According to optB88-vdW//rev-vdW-DF2, the reaction MoOCl4* → MoOCl3* + Cl* on Mo/Si-terminated tetragonal MoSi2(110) (remark: this method puts whole depositions too far uphill) has an energy change of the surface reaction, each species adsorbed on its own of -0.76 eV.
At the r2SCAN+rVV10//rev-vdW-DF2 level, the reaction Co(acac)3* → Co(CH3C(O)CHC(CH2)O)(acac)2* + H* on Al/Co-terminated CoAl(110) (acac: acetylacetonate) (remark: this method puts whole depositions too far uphill; close to its periodic image, so may depend on the cell's size; the slab's lower magnetic state isn't used) shows an energy change of the surface reaction, each species adsorbed on its own of -1.25 eV.
According to rev-vdW-DF2, the reaction W(OH)F4* → WF4* + OH* on Si-terminated tetragonal WSi2(112) (remark: this method puts whole depositions too far uphill) has an energy change of the surface reaction, each species adsorbed on its own of -0.20 eV.
According to rev-vdW-DF2, the reaction Mo(Cp)* → Mo* + (Cp)* on Mo(110) precovered with 10.7 O per nm² (1.12 nm² of surface per periodic cell) (remark: this method puts whole depositions too far uphill; the layer rearranges into a higher form than its reference, and a lower one may exist; the layer has a lower arrangement that the search missed) has an energy change of the surface reaction, each species adsorbed on its own of 1.06 eV.
According to RPBE//rev-vdW-DF2, *SiF$_2$N(CH$_3$)$_2$ → *SiFN(CH$_3$)$_2$ + *F on the Co/Si-terminated CoSi(100) facet (remark: not checked against measurements) has an energy change of the surface reaction, each species adsorbed on its own of 0.84 eV.
At the r2SCAN+rVV10//rev-vdW-DF2 level, the elementary step WCl$_6$* + Al* → WCl$_5$* + AlCl* on W(110) (remark: this method puts whole depositions too far uphill) shows an energy change of the surface reaction, each species adsorbed on its own of -3.92 eV.
According to rev-vdW-DF2 on r2SCAN+rVV10 geometries, the reaction B-N + H2O → B-OH + H-N of one molecule with one B-N bond in amorphous SiBCN containing 8 atomic percent hydrogen (modeled as Si$_{28}$B$_{24}$N$_{54}$C$_8$H$_{10}$) (lowest-lying among such bonds considered) (remark: the same calculation in r2SCAN+rVV10 missed its lab check on reaction energies; the glass is a bond-switching model; this glass's gap and easiest reactions may be those of defects) has a reaction energy relative to the gas-phase molecule and the pristine glass (negative = exothermic) of -2.18 eV.
At the rev-vdW-DF2 on r2SCAN+rVV10 geometries level, the reaction P=O + NH3 → P(NH2)-OH of one molecule with one P=O bond in BPSG with an atomic ratio B:P:Si = 3:2:14 (modeled as Si$_{28}$B$_6$P$_4$O$_{75}$) (lowest-lying among such bonds considered) (remark: the same calculation in r2SCAN+rVV10 missed its lab check on reaction energies; the glass is a bond-switching model) shows a reaction energy relative to the gas-phase molecule and the pristine glass (negative = exothermic) of -0.14 eV.
At the PBE0-D3(BJ) on r2SCAN+rVV10 geometries level, the reaction Si-C + H2O → Si-OH + H-C of one molecule with one Si-C bond in non-crystalline SiCN hydrogenated to 21 at.% H (cell formula Si$_{46}$N$_{32}$C$_{26}$H$_{28}$) (for one 1.92 Å Si–C bond selected for low transition-state energy, attacked Si coordinated by 2 N and 2 C, leaving C by 1 H and 3 Si, at 84°, 111° and 113° to the breaking bond) (remark: the same calculation in r2SCAN+rVV10 missed its lab check on reaction energies; the glass is a bond-switching model; this glass's gap and easiest reactions may be those of defects; counted from a lower form of the glass) shows a reaction energy relative to the gas-phase molecule and the pristine glass (negative = exothermic) of -1.72 eV.
According to optB88-vdW//r2SCAN+rVV10, the reaction Ru(EtCp)2 → C14H17Ru* + H* (by C-H scission, on the surface's metal atoms; Ru(EtCp)2 = bis(ethylcyclopentadienyl)ruthenium) at a full inhibitor layer of 1,3-dimethylimidazol-2-ylidene (bound by IMe → C5H7N2* + ½ H2; 3.4 per nm²) on TiN(100) (clean surface) (cell footprint 1.78 nm²) (remark: not checked against measurements; other bonds change too) has a reaction energy with the products still adsorbed, referenced to the separated reactants of 0.20 eV.
At the r2SCAN+rVV10//rev-vdW-DF2 level, the reaction SiH2N(C(CH3)(NCH3))(CH3)* → SiHN(C(CH3)(NCH3))(CH3)* + H* on Ni-terminated δ-Ni2Si(100) (axes b < a < c) (remark: not checked against measurements) shows an energy change of the surface reaction, each species adsorbed on its own of 0.04 eV.
According to optB88-vdW//rev-vdW-DF2, the decomposition SiI$_3$CH$_2$CHCH$_2$* → SiI$_2$CH$_2$CHCH$_2$* + I* over MnP-structured RhSi (011), Si termination, axes b < a < c (remark: not checked against measurements) has an energy change of the surface reaction, each species adsorbed on its own of -1.46 eV.
At the r2SCAN+rVV10//rev-vdW-DF2 level, the reaction Al(N(CH3)2)* + H* → Al* + HN(CH3)2* on Al-terminated Al3Ti(110) (remark: this method puts whole depositions too far uphill) shows an energy change of the surface reaction, each species adsorbed on its own of -0.06 eV.
According to optB88-vdW//rev-vdW-DF2, the reaction Cu(cyclo[CH2CH2CHCHCH2CHCHCH])* → Cu* + cyclo[CH2CH2CHCHCH2CHCHCH]* on Al-terminated θ-CuAl2(001) (remark: this method puts whole depositions too far uphill; the surface itself rearranges) has an energy change of the surface reaction, each species adsorbed on its own of 0.08 eV.
According to HSE06-D3(BJ)//r2SCAN+rVV10, the reaction [C5H7O2]* + Hf(MeCp)2Me(OMe) → Me* + [C5H7O2]Hf(MeCp)2(OMe) (Hf(MeCp)2Me(OMe) = methoxo(methyl)bis(methylcyclopentadienyl)hafnium) at a full inhibitor layer of acetylacetone (enol) (bound by Hacac + NH2* → C5H7O2* + NH3; 3.4 per nm²), less one molecule per cell, on a-Si$_3$N$_4$ with 4.3 NH$_2$/nm² and 4.3 NH/nm² (cell footprint 1.16 nm²) (remark: not checked against measurements; its edge-sharing tetrahedra may be unusually reactive; one patch of a glass that a learned potential made; the slab has a lower form) has a reaction energy with the products still adsorbed, referenced to the separated reactants of -1.56 eV and a reaction energy from the separated reactants to the separated products of -0.48 eV.
According to r2SCAN on r2SCAN+rVV10 geometries, the reaction Ti-O + H2 → Ti-H + H-O of one molecule with one Ti-O bond in amorphous phase of TiO$_2$ (single site chosen for a low-energy product: bond length 1.82 Å, Ti under attack with 5 O neighbors, departing O with 2 Ti neighbors and a bond angle of 146°) (remark: the same calculation in r2SCAN+rVV10 missed its lab check on reaction energies; a learned potential made the glass; other bonds change too; the search is unsure in glasses with a metal; reducing the cations instead may be far more favourable; the attacked bond doesn't fully break) has a reaction energy relative to the gas-phase molecule and the pristine glass (negative = exothermic) of 0.60 eV.